Simulation summary

Q: What does r²SCAN give for a neutral vacancy on the Nb sublattice (v_{Nb}) in NbVMo2 (No. 225) (32-atom cell, from the pure elements)?
A: The E_form is 3.7 eV.